{"compound": "amorphous InGaZnO4 cooled from the melt at 270 K/ps", "system": "Zn atom (bonded to 5 O; to 3 O without the defect; 2.26 Å from the defect) at an O vacancy holding one H (charge +1; as H on metal; the missing O was bonded to 1 In and 3 Zn; nearest metals Zn at 1.9 Å, Zn at 2.3 Å, In at 2.6 Å, Zn at 2.9 Å and Ga at 3.2 Å)", "method": "r²SCAN", "remark": "not checked against measurements; a learned potential made the glass; includes a lasting rearrangement of the glass; without the cell's charged background, about 0.2 eV higher per unit of positive charge; with the core hole its sign may differ", "initial-state Zn 1s binding-energy shift (relative to its element's mean in the defect-free film) [eV]": -0.28, "initial-state Zn 1s binding-energy shift (relative to the same atom without the defect) [eV]": -0.98}
{"compound": "amorphous SiO2 with 4.1 OH/nm²", "system": "reaction O-H* + HfCl4 → O-HfCl3* + HCl at a full inhibitor layer of pivalic acid (bound by tBuCOOH + OH* → C5H9O2* + H2O; 2.8 per nm²), in-plane cell area 1.45 nm², pressure of the gas 10 Pa", "method": "transition-state theory on ωB97M-V//r²SCAN+rVV10", "remark": "not checked against measurements; one patch of a glass that a learned potential made; the slab has a lower form; with estimated vibrations", "Arrhenius activation energy of the reaction from the adsorbed state (250 °C) [eV]": 0.73, "log10 of the rate constant of the reaction from the adsorbed state in s⁻¹ (250 °C)": 6.1, "log10 of the reverse rate constant in s⁻¹ (250 °C)": 10.9, "log10 of the reaction probability per collision (250 °C)": 0.0}